r²SCAN on HSE06 geometries gives Y on C's site in C (space group Fd-3m) (charge +2, spin 3/2, about C3v symmetry, nucleus: C with 4 C at 1.52 to 1.54 Å, 3.57 Å from the atom with the most spin, mean of 6 alike) (remark: the ground state is unsure) a net spin on the atom (in its Voronoi cell) of 0.018 electrons.
r²SCAN on HSE06 geometries gives the Si–La complex (SiHf–LaZr) in ordered Hf<sub>0.5</sub>Zr<sub>0.5</sub>O<sub>2</sub> (space group Pc) (polar orthorhombic phase, Hf and Zr in alternate (001) planes, charge 0, spin 1/2, about C1 symmetry, nucleus: Si with 4 O at 1.66 to 1.70 Å, part of the defect, 2.81 Å from the atom with the most spin) (remark: a lower, rearranged state exists) a net spin on the atom (in its Voronoi cell) of -0.002 electrons.
HSE06 hybrid DFT predicts that Nb on Hf's site next to a vacancy of O in monoclinic HfO2 (space group P21/c) (charge 0, spin 1/2, on the O site with 4 Hf at a mean 2.20 Å, about C1 symmetry, nucleus: Hf with 7 O at 2.04 to 2.24 Å, 3.4 Å from the atom with the most spin) has a net spin on the atom (in its Voronoi cell) of 0.005 electrons and a net d spin on the atom (in its PAW sphere) of 0.004 electrons.
DD-PBE0 on HSE06 geometries predicts that Al on Y's site next to Al on Y's site in cubic Y2O3 (space group Ia-3) (charge +1, spin 1/2, on the Y site with 6 O at a mean 2.28 Å and the Y site with 6 O at a mean 2.28 Å, about C1 symmetry, nucleus: Y with 6 O at 2.22 to 2.38 Å, 4.68 Å from the atom with the most spin) (remark: a lower, rearranged state exists) has a net spin on the atom (in its Voronoi cell) of 0.003 electrons.
DD-PBE0 on HSE06 geometries predicts that substitutional Sb on the La site (SbLa) in hexagonal La<sub>2</sub>O<sub>3</sub> (space group P-3m1) (charge -1, spin 1/2, about Cs symmetry, nucleus: La with 7 O at 2.34 to 2.77 Å, 4.03 Å from the atom with the most spin, mean of 2 alike) (remark: this charge is never the stable one) has a net spin on the atom (in its Voronoi cell) of 0.007 electrons.
HSE06 hybrid DFT predicts that substitutional Hg on the Ga site (HgGa) in zinc-blende GaP (charge 0, spin 1/2, about Cs symmetry, nucleus: Ga with 4 P at 2.34 to 2.37 Å, 2.34 Å from the atom with the most spin, mean of 2 alike) (remark: probably depends on the cell's size; sensitive to the k-mesh) has a net spin on the atom (in its Voronoi cell) of 0.004 electrons, a net s spin on the atom (in its PAW sphere) of -0.003 electrons and a net d spin on the atom (in its PAW sphere) of 0.008 electrons.
r²SCAN on HSE06 geometries predicts that the Si–Ga complex (SiZr–GaZr) in monoclinic O<sub>2</sub>Zr (space group P2<sub>1</sub>/c) (charge 0, spin 1/2, about C1 symmetry, nucleus: Si with 4 O at 1.64 to 1.66 Å, part of the defect, 2.88 Å from the atom with the most spin) (remark: a lower, rearranged state exists) has a net spin on the atom (in its Voronoi cell) of -0.005 electrons.
HSE06 hybrid DFT predicts that the Ti–F complex (TiMg–FO) in rock-salt MgO (charge 0, spin 3/2, about Cs symmetry, nucleus: Ti with 5 O at 2.22 to 2.23 Å and 1 F at 2.28 Å, part of the defect and with the most spin) has a net spin on the atom (in its Voronoi cell) of 2.159 electrons, a net s spin on the atom (in its PAW sphere) of 0.022 electrons, a net p spin on the atom (in its PAW sphere) of 0.020 electrons and a net d spin on the atom (in its PAW sphere) of 1.942 electrons.